Calculated properties

According to MACE-MPA-0+D3(BJ) (machine-learned potential), ZrSn2S4Se2 (P3m1, no. 156) (+3% axial strain in the [11-20] direction) (remark: without LO-TO splitting) has a highest Γ-point phonon frequency of 328 cm⁻¹.

At the BEEF-vdW level, Cs2Rb2AuBr3 (Cmmm, no. 65) shows a theoretical energy band gap of 3.35 eV.

At the HSE12s level, 1T-vanadium(IV) telluride (applied [1-100]–[11-20] shear of +6.75%) shows a theoretical energy band gap of 0.00 eV.

According to HSE06, Ti2HfBi (P4/mmm, no. 123) has a formation energy per atom of -0.13 eV/atom.

At the GFN1-xTB (tight binding) level, Ag2ZnCl4 (I-4, no. 82) shows a volume of 27.4 A^3/atom.

According to r²SCAN, RuNiCu (P4mm, no. 99) has a lowest optical phonon frequency at Γ (imaginary shown as negative) of 86.96 cm⁻¹.

At the HSE06 level, CsC (P-62m, no. 189) shows a theoretical minimum direct energy gap of 4.162 eV.

According to MACE-MPA-0 (machine-learned potential), La2Ti2SiO9 (C2/m, no. 12) has a formation energy per atom of -3.40 eV/atom.

At the HSE06 level, ZrRhNiCu (Pmmm) (+3% uniaxial strain along [001]) shows a density of states within about 0.2 eV of the Fermi energy of 0.159 states/eV per atom, a mean magnitude of the group velocity on the Fermi surface of 4.887 10⁵ m/s, a ΔE vs. the undeformed cell of 6.872 meV per atom and a longitudinal stress in uniaxial tension (+) or compression (−) of 5.012 GPa.

According to r²SCAN, MgZn3Ge2O8 (R-3m, no. 166) has a hole effective mass mh* harmonically averaged over directions of 1.231 mₑ, a highest Gamma-point phonon wavenumber of the calculated cell of 758.8 cm⁻¹ and an energy of mixing ΔE_mix (reference states: Mg2GeO4 and Zn2GeO4, both in space group Fd-3m) of -2.431 meV per atom.

According to r²SCAN, Li2ZnCl2Br2 (Cmmm, no. 65) has a static dielectric constant κ of 12.4.

At the PET-OMAD-S (machine-learned potential) level, Hf2Nb2CN (Cmmm) (remark: without LO-TO splitting) shows a highest Γ-point phonon frequency of 668 cm⁻¹.

At the rev-vdW-DF2 level, ZrPt2S2Se4 (C2/m, no. 12) shows a hole effective mass mh* harmonically averaged over directions of 0.484 mₑ.

At the HSE06 level, In2AlAs3 (Imm2) shows a theoretical energy band gap of 1.10 eV.

According to LDA, MgAsO3 (R-3) has a volume of 10.4 A^3/atom.

At the PBEsol level, Ag2RuBr6 (R-3, no. 148) shows a largest atomic spin magnetic moment of 1.117 Bohr magnetons.

According to r²SCAN, Fr2SeS2 (Cmc21, no. 36) has a mean high-frequency relative permittivity of 3.904 and a directionally averaged long-wavelength refractive index of 1.976.

At the HSE06 level, Sn3Te2Se (P-3m1) shows a lowest optical phonon frequency at Γ (imaginary shown as negative) of -52.39 cm⁻¹.

At the HSE06 level, paraelectric barium aluminum oxide shows a theoretical energy band gap of 5.61 eV. In experiments on BaAl2O4 (P63), the band gap is 5.8 eV (approximate).

At the SevenNet-l3i5 (machine-learned potential) level, NiAlGe (F-43m) (+0.8% uniaxial strain along [110]) shows a ΔE vs. the undeformed cell of 0.251 meV per atom and a longitudinal stress in uniaxial tension (+) or compression (−) of 0.682 GPa.

According to PET-MAD-S 1.6 (machine-learned potential), Ta3Pt4Cu (Pmmm, no. 47) has a VRH shear modulus G of 85.84 GPa, a polycrystalline Young's modulus (Hill) of 228.5 GPa, a Poisson's ratio (Voigt–Reuss–Hill average) of 0.331, a longitudinal wave speed cL in a polycrystal of 4.286 km/s, an isotropic aggregate VS of 2.155 km/s and a Debye temperature ΘD from the average sound velocity of 288.1 K.

At the r2SCAN50 level, TaMnIrAl (F-43m) (-0.75% uniaxial strain along [111]) shows a theoretical energy band gap of 3.46 eV.

At the vdW-DF-C09 level, ZnCrF6 (R-3, no. 148) (remark: doubtful: it includes the strain energy of another functional's geometry) shows a formation energy per atom of -2.49 eV/atom.

According to SevenNet-l3i5 (machine-learned potential), K2TlAsI6 (R3, no. 146) has a lowest optical phonon frequency at Γ (imaginary shown as negative) of 20.13 cm⁻¹.

According to PBEsol, V2Ti2CN (Pm, no. 6) (remark: doubtful: it relaxed to a cell whose proportions differ from the given one's by over 8%; without LO-TO splitting) has a highest Γ-point phonon frequency of 716 cm⁻¹.

At the r²SCAN level, NiWSe4 (P2/c, no. 13) shows a lowest optical phonon frequency at Γ (imaginary shown as negative) of -64.10 cm⁻¹.

According to HSE06, Ba2Ag5SbSe5S (Cm, no. 8) (remark: doubtful: it includes the strain energy of another functional's geometry) has a formation energy per atom of -0.80 eV/atom.

According to r²SCAN, CuAl2Se3I (Cm, no. 8) (at 8 GPa) has a static dielectric constant κ of 7.9.

According to r2SCAN+SOC, BaHfS3 (barium hafnium sulfide) (C2/m, no. 12) has a volume of 25.8 A^3/atom.

According to PET-OMat-S (machine-learned potential), ZrTi3Ta4Si4 (I4mm, no. 107) has a volume of 17.2 A^3/atom.

According to PBEsol, CsRhF6 (R-3) has a magnetization M of 0.25 μ_B/atom.

According to HSE06, MgSc2In (Cmcm) has a density of states within about 0.2 eV of the Fermi energy of 0.525 states/eV per atom, a VRH shear modulus G of 37.78 GPa, a polycrystalline Young's modulus (Hill) of 94.72 GPa, a Poisson's ratio (Voigt–Reuss–Hill average) of 0.254, a longitudinal wave speed cL in a polycrystal of 5.196 km/s and an isotropic aggregate VS of 2.985 km/s.